RPBE + Boltzmann transport gives hexagonal ReB2 (remark: the same calculation in r2SCAN missed its lab check) a phonon-limited resistivity at 673 K (along a) of 35.2 μΩ cm, a phonon-limited resistivity at 673 K (along c) of 9.17 μΩ cm and a phonon-limited resistivity at 673 K (averaged over directions) of 18.1 μΩ cm.

r2SCAN+SOC + Boltzmann transport gives Pd2Be (space group I4/mmm) (remark: the same calculation in r2SCAN missed its lab check) a phonon-limited resistivity at 673 K (along a) of 7.37 μΩ cm, a phonon-limited resistivity at 673 K (along c) of 12.0 μΩ cm and a phonon-limited resistivity at 673 K (averaged over directions) of 8.46 μΩ cm.

r2SCAN + Boltzmann transport predicts that NiAs-type PtBi (remark: this method missed its lab check) has a phonon-limited resistivity at 673 K (along a) of 23.7 μΩ cm, a phonon-limited resistivity at 673 K (along c) of 34.7 μΩ cm and a phonon-limited resistivity at 673 K (averaged over directions) of 26.5 μΩ cm.

r2SCAN+SOC + Boltzmann transport predicts that epsilon-Cu3Sn (space group Pmmn) (cell chosen so that a < b) (remark: the same calculation in r2SCAN missed its lab check) has a phonon-limited resistivity at 673 K (along a) of 12.8 μΩ cm, a phonon-limited resistivity at 673 K (along b) of 14.8 μΩ cm, a phonon-limited resistivity at 673 K (along c) of 16.4 μΩ cm and a phonon-limited resistivity at 673 K (averaged over directions) of 14.5 μΩ cm.